Calculated properties

crystal	symmetry	case	functional	remark	result
(0001) surface of β-Si$_3$N$_4$ covered with NH$_2$ (6.0 nm⁻²) and NH (6.0 nm⁻²)	-	reaction N-Zr(NMe2)3* + NH3 + NH3 → N-Zr(NH2)(NMe2)2* + HNMe2 + NH3 (co-reactant's ligand exchange; following N-H* + Zr(NMe2)4 → N-Zr(NMe2)3* + HNMe2; the grafted Zr is bonded to one NH and one NH2 of the surface), simulation cell of area 1.50 nm²	HSE06-D3(BJ)//r²SCAN+rVV10	r2SCAN+rVV10 missed its lab check on barriers	reaction barrier with respect to the adsorbed initial state 1.02 eV; TS energy relative to isolated reactants 0.06 eV; ΔE‡_rev (adsorbed products → TS) 0.73 eV; overall energy barrier including desorption (largest rise from any state to a subsequent one) 1.12 eV
the aqueous cleavage of the Si-Si bond of SiH3-SiH3 (a cluster model of silicon) by F⁻	-	6 further explicit waters, etchant at 1 mol/L, associative path	LC-ωPBE-D3(BJ)/SMD//B3LYP-D4	this method missed its lab check	relative Gibbs energy of the pre-reactive complex (25 °C, separated reactants as zero) 18.4 kJ/mol; activation free energy from the separated reactants to the first transition state (Si–F bond formation) at 25 °C 59.2 kJ/mol; ΔG of the first intermediate (adduct) vs. separated reactants at 25 °C 54.0 kJ/mol; free energy of intermediate 2, with the bond cleaved and a new group on the centre, relative to the isolated reactants at 25 °C 102.2 kJ/mol; INT3 free energy at 25 °C referenced to infinitely separated reactants (after bond scission, with a new group on the reaction center) 98.8 kJ/mol; product-complex free energy at 25 °C, referenced to the free reactants -35.3 kJ/mol
the aqueous cleavage of the In-O bond of In(OH)F(H2O)-OIn(OH)2(H2O) (a cluster model of In2O3) by HF with H3O⁺	-	3 further explicit waters, etchant at 1 mol/L, its parts already together, a path on which the metal first binds the new group	ωB97M-V/C-PCM//B3LYP-D4	this method missed its lab check; a structure keeps a stray imaginary mode; includes the metal's uptake of water; the metal may hold too few waters; forms with a further bridge, which can be much lower, were left out	second-transition-state Gibbs free energy relative to the reactant asymptote, In-O forms and In-O breaks, 25 °C -142.3 kJ/mol
ordered Mg$_{0.5}$Zn$_{0.5}$Se	P$\bar{4}$m2	Co incorporated on the Zn sublattice (CoZn), ordered phase of the alloy	r²SCAN+rVV10	-	N$_{unpaired}$ (q = +1) 4; N$_{unpaired}$ (q = 0) 3; N$_{unpaired}$ (q = -1) 2; Co site-projected magnetic moment inside the PAW augmentation sphere, defect charge +1 2.61 μB; Co site-projected magnetic moment inside the PAW augmentation sphere, defect charge 0 2.46 μB; Co site-projected magnetic moment inside the PAW augmentation sphere, defect charge -1 1.86 μB
H/Si(110) at a coverage of one H on every top-layer Si atom	-	etch step (*Si)(*SiH)SiBr2 + HBr(g) → (*SiH)SiBr3 + *SiH (HBr breaking the Si-Si back bond; once the site has reacted with 1 HBr), in-plane cell area of 1.25 nm²	rev-vdW-DF2//r²SCAN+rVV10	r2SCAN+rVV10 missed its lab check on barriers; a lower path may exist	activation energy E$_a$ with respect to the adsorbed reactant state 1.68 eV; TS energy relative to isolated reactants 1.40 eV; energy barrier for the reverse reaction 3.42 eV
reaction [Pt(H$_2$O)$_4$]²⁺ + C$_{10}$H$_{12}$N$_2$O$_8$⁴⁻ = [Pt(C$_{10}$H$_{12}$N$_2$O$_8$)]²⁻ + 4 H$_2$O in water	-	ligand, in any protonation state: ethylenediaminetetraacetate	ωB97M-V/C-PCM//B3LYP-D4 with no outer waters	the same calculation in ωB97M-V/SMD missed its lab check	log K for binding at 25 °C 74.8
adsorbate-free TiN(100)	-	one impact of a neutral 25 eV Ar atom, normal incidence, aimed 0.1 Å from the highest Ti atom, along a line passing 0.10 Å from Ti 0.2 Å below the top and 0.10 Å from N 2.2 Å below the top, slab at 0 K, depths measured down from the host's highest atom, negative above it	r²SCAN molecular dynamics	one trajectory, not a mean	kinetic energy of the substrate at t = 172 fs 9.00 eV; kinetic energy of the substrate at t = 214 fs 6.24 eV
Be-doped polar orthorhombic Hf$_{0.5}$Zr$_{0.5}$O$_2$ (Pca2₁) with Be on 3.12% of cation sites and charge-compensating vacancies on 1.56% of O sites	-	(001) layer, +2% biaxial strain, one quasi-random Zr$_{16}$Hf$_{15}$BeO$_{63}$ structure, lowest polarization-inversion path found with no constraint on the path, 32 formula units	r2SCAN meta-GGA	not checked against measurements; the path passes a structure below both polar states	ΔE$_{sw}$ (switching barrier) 9.4 meV per formula unit
(001)-oriented polar orthorhombic Hf$_{0.5}$Zr$_{0.5}$O$_2$ (space group Pca2_1) between short-circuited titanium-terminated TiN(111) electrodes	-	8 cation planes thick, ordered alloy, rock-salt TiN strained to fit the film, abrupt single-domain model, polarization counted from cubic fluorite, with Mo in place of the metal of the electrode's first plane at its top interface, polarized away from the top interface, planes counted from the interface that the polarization points away from	r²SCAN+rVV10	not checked against measurements; the film became distorted at an interface	cation ⟨q$_{Bader}$⟩ in cation layer 7 2.54 e; cation ⟨q$_{Bader}$⟩ in cation layer 8 1.97 e
amorphous SiO2 with 4.1 OH per nm²	-	etch step (*O)2Si(OH)2 + HF(g) + NH3(g) → (*O)2SiF(OH) + H2O(g) + NH3(g) (HF replacing OH, with NH3 as the proton's relay), at a site where one Si atom starts bonded to O at 1.60, O at 1.63, O at 1.64, O at 1.64 Å, 1.45 nm² cell	ωB97M-V//r²SCAN+rVV10 with a CCSD(T) cluster correction	r2SCAN+rVV10 missed its lab check on barriers; one patch of a glass that a learned potential made; one site of one small amorphous model; the surface is metastable, as it has a lower form	energy barrier from the adsorbed state 0.61 eV; transition state energy with respect to the separated reactants -0.94 eV; E$_{TS}$ − E$_{intermediate}$ for the reverse step 0.20 eV; overall barrier including desorption (largest rise from any state to a later one) 1.30 eV
Y atom inserted into amorphous SiBCN containing 8% H	-	+1 charge state, average over supercells	HSE06 on r²SCAN geometries	not checked against measurements; the glass is a bond-switching model; the guest binds to a flaw of the glass in some cells; may be too low, as a lower state was found; a lower path may be missing	barrier for 10 Å migration out of its deepest site 4.15 eV
rhombohedral LaAlO3	R-3c	Ti on La's site	r²SCAN with HSE06 band edges	such peaks were too low in GaN; this method missed its lab check on levels	E$_{em}$ (radiative h⁺ capture, initial charge 0) 1.67 eV
S-substituted amorphous Al$_2$O$_3$ (9.9 O/nm² replaced, initially bare surface)	-	cell area 1.11 nm²	HSE06//r²SCAN+rVV10	a rebuilt layer, which a real surface needn't reach; one patch of a glass that a learned potential made; the slab may be too thin	valence band maximum of the slab's upper half relative to vacuum -7.43 eV; LUMO level of the upper half of the slab relative to vacuum -4.46 eV
B$_4$C	Cm	As incorporated on the C sublattice (AsC), site 2a, first shell 6 × B at 1.74 Å on average, in the dopant's best-case growth limit, with As at -0.51 eV and C at 0 eV versus their elemental reference phases	r²SCAN with HSE06 band edges	not converged with the cell's size; an unsure finite-size correction; not checked against measurements	formation energy E$_f$ of the defect with charge -3 for a Fermi level at the top of the valence band 15.96 eV
Ga-Zn-O in the amorphous phase (Ga:Zn at. ratio 1:2)	-	O atom (bonded to 1 Ga and 3 Zn; 2.87 Å from the defect) at an O vacancy holding one H (charge +1; as H on metal; the missing O was bonded to 1 Ga and 3 Zn; nearest metals Ga at 1.8 Å, Zn at 2.0 Å, Zn at 2.3 Å, Zn at 3.1 Å and Ga at 3.4 Å)	r2SCAN meta-GGA	such values missed their lab check; a learned potential made the glass; includes a lasting rearrangement of the glass	¹⁷O quadrupole coupling C_Q (eQV_zz/h) -2.91 MHz; asymmetry η$_Q$ of the quadrupole coupling tensor 0.35
aqueous H$_2$O$_2$ etch step on an oxidized Sn nitride surface (cluster Sn(OH)$_3$-NHSn(OH)$_3$, Sn-N bond broken, O-O bond kept)	-	3 additional explicit water molecules, 1 M etchant, pathway in which the metal first binds the incoming group	ωB97M-V/SMD//B3LYP-D4	this method missed its lab check; the metal has fewer neighbors than in many solids, so may react far more easily than its film; the metal may hold too few waters; ωB97M-V's barriers on metals are below measured ones; forms with a further bridge, which can be much lower, were left out	activation free energy at 25 °C (largest rise from the reactants or any earlier minimum) 58.9 kJ/mol; log10 of the reaction rate per bond in 1/s from the Eyring equation at 25 °C with 1 M etchant 2.5
4H-SiC	-	vanadium incorporated on the Si sublattice complexed with Be incorporated on the Si sublattice, 4H, Q = 0, total spin S = 1/2, one h and one k Si site, approximate C1 site symmetry	HSE06 hybrid DFT	-	total spin population on the Be atoms 0.06 electrons; total spin population on the C atoms 0.89 electrons; total spin population on the Si atoms 0.04 electrons; total spin population on the V atoms 0.01 electrons
2H-AlN	-	P incorporated on the N sublattice (PN), net spin moment: 0 μB for charge +4, 1 μB for charge +3	r2SCAN meta-GGA	it has rearranged away from the named sites; the same atoms are lower as another defect; an unsure charge correction; one vibration describes it poorly; one charge would lose its carrier to a band; such barriers missed their lab check, and real ones can be far lower	classical barrier for hole capture at charge state +3 (configuration-coordinate diagram) 1.12 eV
Si–O bond rupture in Si(OH)$_3$-OH on reaction with H$_3$PO$_4$ in aqueous medium	-	4 added explicit waters, c(etchant) = 1 mol/L, along the associative path	ωB97M-V/C-PCM//B3LYP-D4	this method missed its lab check	relative Gibbs energy of the pre-reactive complex (25 °C, separated reactants as zero) 6.4 kJ/mol; activation free energy from the separated reactants to the first transition state (Si–O bond formation) at 25 °C 67.5 kJ/mol; ΔG of the first intermediate (adduct) vs. separated reactants at 25 °C 50.2 kJ/mol; Gibbs free energy of the second transition state (H transfer) relative to the separated reactants at 25 °C 61.9 kJ/mol; relative free energy at 25 °C of the adduct formed as the second intermediate, with the sum of the isolated reactants set to zero 56.3 kJ/mol; Gibbs energy of the third reaction intermediate (adduct) minus the summed Gibbs energies of the individual reactants at 25 °C 42.4 kJ/mol
LiF(100)	-	ligand transfer F* + BCl3 → Cl* + BFCl2, which hands Cl to a top Li atom (originally bonded to 5 F), cell area 1.18 nm²	r²SCAN+rVV10	this method missed its lab check on barriers; a lower path may exist; a more strongly bound state lies off this path; the saddle may be that of another motion	overall barrier including desorption (largest rise from any state to a later one) 0.54 eV
Ag	Fm$\bar{3}$m	Cl$_\text{i}$ diffusion	PBEsol + harmonic transition-state theory on rescaled r²SCAN geometries and vibrations	not checked against measurements; most of the impurity would be trapped at vacancies, so a measured diffusivity would be lower	log₁₀[D(100 °C)/(m² s⁻¹)] -10.1; log₁₀[D(400 °C)/(m² s⁻¹)] -8.5; log₁₀[D(800 °C)/(m² s⁻¹)] -7.7; apparent activation energy of the diffusion coefficient at 400 °C 0.28 eV; base-10 logarithm of the Arrhenius prefactor for diffusion in m²/s at 400 °C -6.4
the reaction HCOOH* → COOH* + H* on Ru(10-15) precovered with 2.2 tmm per nm²	-	1.35 nm² cell, tmm: trimethylenemethane	rev-vdW-DF2	this method missed its lab check on clean surfaces' barriers; the layer has a lower arrangement that the search missed; the barrier may be too high, as the path starts above the reactants' lowest state; counts from the reactant's rearranged layer; the top may be too high, as its layer is in a higher form than the reactant's; the search may have missed a lower arrangement of the layer; any barrier to entering the layer is left out	apparent activation energy relative to the gas-phase reactant -0.71 eV
Ge(111)–H (one H per surface Ge) after uptake of 0.8 O per nm²	-	removal of one surface atom as Ge(g), cell area 1.25 nm²	rev-vdW-DF2//r²SCAN+rVV10	not checked against measurements; an upper bound	E$_{removal}$ (easiest site found, any ligands from the surface) 5.41 eV
exit-channel complex of the gas-phase Al(CH$_3$)$_2$Cl + Si$_2$Cl$_6$ → Al(SiCl$_3$)(CH$_3$)Cl + SiCl$_3$CH$_3$ silylation	-	S = 0	PW6B95-D3(BJ)//ωB97X-D3(BJ)	not checked against measurements	enthalpy at 298 K with respect to the infinitely separated reactants -72.4 kJ/mol
polar orthorhombic (Pca21) ZrO2 with Sn on 6.25% of the cation sites	-	clamped to the polar phase's (001) plane at +2% biaxial strain, in its own lowest orientation, one quasi-random Zr30Sn2O64 cell	DFT-LDA	not checked against measurements	energy difference from the polar Pca2_1 film, E − E$_{film}$(Pca2_1) -10.7 meV per formula unit
cerium-doped HfO$_2$ in the polar Pca2_1 phase, Ce on 12.5% of cation sites	-	film orientation (111), biaxial strain +2%, one Hf$_{28}$Ce$_4$O$_{64}$ SQS, switching path: uniform, via tetragonal	HSE06 on r²SCAN+rVV10 geometries	-	computed E$_{gap}$ (at the transition state) 3.96 eV
OsAl	Pm$\bar{3}$m	freestanding 0.43-nm-thick (111)-oriented thin film, 5-atomic-layer slab, Al termination on both surfaces, 300 K, current ∥ [10$\bar{1}$]	RPBE on rescaled r²SCAN geometries	not checked against measurements; functionals differ widely on its moments	ballistic electrical conductance per unit transverse length 5.97 G₀/nm; ballistic electrical conductance divided by cross-section area 1.06 ×10¹⁵ S/m²; specific ballistic conductance (G/A) divided by its bulk value 0.793; fraction of bulk conductivity at the same constant scattering time 0.489
an As vacancy near the interface of HfO2 on Ga-terminated GaAs(001)	-	7.6 Å into the GaAs from interface 1, the upper cation-terminated (001) face of GaAs against HfO2, at a site bonded to 4 Ga	HISS	one site in one model; includes a wider rearrangement of the stack; the same calculation in HSE06 missed its lab check	effective correlation energy U (negative for negative-U behavior), charge state -1 0.78 eV
In-Zn-O in the amorphous phase (In:Zn at. ratio 1:5)	-	O atom (bonded to 1 In and 3 Zn; to 1 In and 2 Zn without the defect; 3.12 Å from the defect) at an O vacancy (charge 0; the missing O was bonded to 1 In and 3 Zn; nearest metals Zn at 1.7 Å, In at 1.8 Å, Zn at 2.1 Å, Zn at 2.2 Å and Zn at 3.2 Å)	LAK on r²SCAN geometries	such values missed their lab check; a learned potential made the glass; includes a lasting rearrangement of the glass	¹⁷O quadrupole coupling C_Q (eQV_zz/h) 3.76 MHz
one-layer AlGaSeTe$_2$ sheet isostructural with α-In$_2$Se$_3$, atomic layers Te-Al-Se-Ga-Te counted from the bottom	-	relaxed from a polar start, tetrahedral metal below and octahedral metal above	DFT-LDA	not checked against measurements; the polar form is unstable; another form is lower than the polar one	VBM energy with the top-side vacuum level set to zero -5.549 eV; conduction band minimum relative to the top vacuum level -5.086 eV
gaseous SnMeCl3	-	name: trichloro(methyl)tin	binary-encounter-Bethe (BEB) theory on G0W0 levels//ωB97X-D3(BJ)	not checked against measurements	rate coefficient for ionization by electron impact (Maxwell–Boltzmann distribution, k_BT_e = 2 eV) 2.7e-16 m³/s; rate coefficient for ionization by electron impact (Maxwell–Boltzmann distribution, k_BT_e = 3 eV) 2.8e-15 m³/s; rate coefficient for ionization by electron impact (Maxwell–Boltzmann distribution, k_BT_e = 5 eV) 2.1e-14 m³/s; rate coefficient for ionization by electron impact (Maxwell–Boltzmann distribution, k_BT_e = 10 eV) 1.2e-13 m³/s
amorphous mixed oxide of indium, gallium and zinc in the atomic proportions 3:1:1	-	O atom (bonded to 2 In and 1 Zn; 3.66 Å from the defect) at an O vacancy holding one H (charge -1; as H on metal; the missing O was bonded to 3 In and 1 Zn; nearest metals In at 2.0 Å, Zn at 2.2 Å, In at 2.3 Å, In at 2.3 Å and Ga at 3.0 Å)	LAK on r²SCAN geometries	such values missed their lab check; a learned potential made the glass; it may ionize in a larger cell; metals trap two of the electrons, and in HSE06 such forms are almost never as stable as charge +1; includes a lasting rearrangement of the glass	¹⁷O quadrupole coupling C_Q (eQV_zz/h) 5.53 MHz